DFT results

PBEsol gives VPd3 (Pm-3m) a plasma energy (carriers by spin, each) of 2.9 eV, a states at Fermi level (carriers by spin, each) of 0.69 per eV per atom, an electron phonon coupling lambda (carriers by spin, each) of 0.48 and a transport electron phonon coupling (carriers by spin, each) of 0.61.

PBEsol + SOC predicts that tetragonal Y2AgAu3Al4 (P-4m2) has a plasma energy of 4.9 eV, a root mean square Fermi speed of 0.61 ×10⁶ m/s, a states of both spins at Fermi level of 0.46 per eV per atom, an electron phonon coupling lambda of 0.41, a transport electron phonon coupling of 0.43 and a phonon energy below which half of the transport coupling lies of 12 meV.

PBEsol + SOC gives hexagonal Ba5Al5Sn (P-6m2) a plasma energy of 2.3 eV, a root mean square Fermi speed of 0.43 ×10⁶ m/s, a coupling weighted logarithmic mean phonon energy of 11 meV, a coupling weighted root mean square phonon energy of 16 meV, a lambda times mean square phonon energy of 87 meV² and a phonon energy below which half of lambda lies of 10 meV.

r2SCAN predicts that hexagonal CaZn5 (P6/mmm) has a plasma energy (a) of 6.0 eV and a plasma energy (c) of 6.9 eV.

r2SCAN gives orthorhombic Ti4BN2 (Cmcm) a plasma energy of 2.9 eV, a root mean square Fermi speed of 0.32 ×10⁶ m/s, a states of both spins at Fermi level of 0.34 per eV per atom, an electron phonon coupling lambda of 0.31, a transport electron phonon coupling of 0.34 and a phonon energy below which half of the transport coupling lies of 35 meV.

r2SCAN predicts that SrIr2In2 (I4/mmm) has a plasma energy of 4.4 eV, a root mean square Fermi speed of 0.66 ×10⁶ m/s, a states of both spins at Fermi level of 0.38 per eV per atom, an electron phonon coupling lambda of 0.30, a transport electron phonon coupling of 0.29 and a phonon energy below which half of the transport coupling lies of 8.7 meV.

r2SCAN predicts that orthorhombic LaPdIn2 (Cmcm) has a plasma energy (a) of 3.3 eV, a plasma energy (b) of 3.4 eV and a plasma energy (c) of 3.1 eV.

PBEsol + SOC predicts that tetragonal Sc4SbTe3 (I4/mmm) has a plasma energy of 4.2 eV, a root mean square Fermi speed of 0.52 ×10⁶ m/s, a states of both spins at Fermi level of 0.61 per eV per atom, an electron phonon coupling lambda of 0.50, a transport electron phonon coupling of 0.65 and a phonon energy below which half of the transport coupling lies of 13 meV.